Calculated properties

We ran r2SCAN with HSE06 band edges on Pb substituting for In in c-indium(III) oxide (Wyckoff position 24d, 6 O neighbors, mean distance 2.19 Å, chemical potentials referenced to the elemental phases (Δμi = 0)) (remark: not checked against measurements) and found that its formation energy with Fermi level in mid gap is 1.21 eV and its most stable charge with Fermi level in mid gap is 1 e. We ran r²SCAN on the O-site N dopant in amorphous InGaZnO (In/Ga/Zn = 1/3/2) (site mean) (remark: a learned potential made the glass; not checked against measurements, and a related check on crystals missed) and found that its transition level above valence band (+1/-1) is 0.69 eV.